DFT results

At the r²SCAN+D3(BJ)-ATM level, NbSbP2O10 (P4mm) (remark: doubtful: it includes the strain energy of another functional's geometry) shows an energy of mixing from NbPO5 and SbPO5 in the P4/nmm structure of 5.701 meV/atom.